Rb2B12H12 (rubidium closo-dodecaborate) [Fm-3] | r2SCAN | electron DOS effective mass: 0.56 m_0 | effective density of states at the conduction band edge at 300 K: 1.1e+19 cm^-3 | energy separation to the next conduction band: 1.27 eV | valence-band hole effective mass: 19 m_0 | m_dh*: 29 m_0 | effective valence band density of states (300 K): 3.9e+21 cm^-3